Simulation summary

Compound & Symmetry & Case & Method & Result \\
\hline
InMg3 & #194 & neutral Va_Mg, supercell of 24 atoms & PBEsol & density of states within about 0.4 eV of the Fermi energy 0.402 states/eV per atom \\
Al7Ag4 & #1 & - & PBEsol & density of states within about 0.4 eV of the Fermi energy 0.308 states/eV per atom \\
Pd3Te8 & #148 & Pt_Pd, 1 out of 9 & rev-vdW-DF2 & density of states within about 0.4 eV of the Fermi energy 0.530 states/eV per atom \\
ZnIrMg & #74 & - & HSE12 & density of states within about 0.4 eV of the Fermi energy 0.306 states/eV per atom \\
Pd5CuAs & P4/mmm & neutral Pd-on-Cu antisite, 28-atom cell & r2SCAN+SOC & density of states within about 0.4 eV of the Fermi energy 0.571 states/eV per atom \\
La2PtAu3Al4 & P-4m2 & neutral Au-on-La antisite, 30-atom cell & r2SCAN+SOC & density of states within about 0.4 eV of the Fermi energy 0.474 states/eV per atom \\
Zr5N5O2 & #12 & neutral Va_N (4-fold site), supercell of 36 atoms & r2SCAN & density of states within about 0.4 eV of the Fermi energy 0.154 states/eV per atom \\
Al8RhNi3 & #221 & - & PBEsol & density of states within about 0.4 eV of the Fermi energy 0.453 states/eV per atom; highest Γ-point phonon frequency of the simulation cell 356.8 1/cm; mixing enthalpy with respect to Fm-3m RhAl2 and Fm-3m NiAl2 4.809 meV atom⁻¹ \\
Ti2WHfO8 & #65 & neutral Hf_Ti, supercell of 24 atoms & PBEsol & density of states within about 0.4 eV of the Fermi energy 0.486 states/eV per atom \\
PtIrSi4 & #70 & Ga_Si, 1 out of 16 & PBEsol & density of states within about 0.4 eV of the Fermi energy 0.251 states/eV per atom \\
GaPt2Mg & #139 & neutral Va_Ga, supercell of 32 atoms & r2SCAN & density of states within about 0.4 eV of the Fermi energy 0.213 states/eV per atom \\
Pd4La2As3Te & #115 & - & HISS & density of states within about 0.4 eV of the Fermi energy 0.363 states/eV per atom \\